Q: What does PBE+D3(BJ) give for 2H-SiC (space group P63mc) (started as wurtzite) (remark: doubtful: it includes the strain energy of another functional's geometry)?
A: The relative energy vs. the R3m polymorph is 3.84 meV/atom.